(10-10)-oriented In2ZnLa3 surface (space group P-3m1), 9.4 Å film by HSE (remark: doubtful: it includes the strain energy of another functional's geometry) -> E_surf 0.87 J/m^2
Ga2Mn2Se5 (space group P-3m1) by MS0 (remark: not the ground state) -> calculated bandgap energy 0.00 eV